{"formula": "diamond (C)", "xc": "DFT-PBE", "Poisson's ratio νH in the Hill approximation": 0.069, "calculated Vickers hardness (empirical relation) [GPa]": 78.62, "longitudinal sound speed in the polycrystalline material [km/s]": 17.96, "vt (polycrystal) [km/s]": 12.22, "elastic-constant Debye temperature TD [K]": 2218, "measured": "Poisson's ratio 0.07 (diamond, indenter), Knoop hardness 7000 kgf/mm² (diamond, natural), longitudinal speed of sound 18 km/s (diamond, 293 K), transverse speed of sound 12300 m/s (diamond), Debye temperature 1860 K (diamond, approximate value)"}
{"formula": "Ca4GeN4", "sg": "No. 14", "case": "+3% isotropic strain within the (010) plane", "xc": "DFT-r2SCAN", "atomic volume [Å3/atom]": 16}
{"formula": "YLaAl2O6", "sg": "No. 146", "case": "keeping the YLuAl2O6 lattice", "xc": "LAK", "average electron effective mass [m₀]": 1.09}
{"formula": "Rb2TaNbO6", "sg": "Fm-3m", "case": "at 2.5 GPa", "xc": "PET-OMAD-S (machine-learned potential)", "atomic volume [Å3/atom]": 13}
{"formula": "ordered Mg0.75Zn0.25O", "sg": "No. 221", "case": "(001) in-plane biaxial strain of +2%, no out-of-plane cell relaxation", "xc": "rigid-ion Morse (force field)", "strain-induced change in total energy [meV/atom]": 8.819, "avg. in-plane stress (+ = tension) [GPa]": 7.029}
{"formula": "Na2Mn2AsSb", "sg": "P4mm", "xc": "MACE-MPA-0 (machine-learned potential)", "remark": "not the ground state; doubtful: it relaxed to a cell whose proportions differ from the given one's by over 8%", "E_form [eV atom⁻¹]": -0.2}
{"formula": "TiNiGe2Si2", "sg": "C2", "xc": "DFT (LDA)", "E_form [eV atom⁻¹]": -0.1}
{"formula": "CdSiCS", "sg": "No. 156", "case": "-1.5% uniaxial strain parallel to [0001]", "xc": "DFT-HSE06", "theoretical min. direct gap [eV]": 2.209}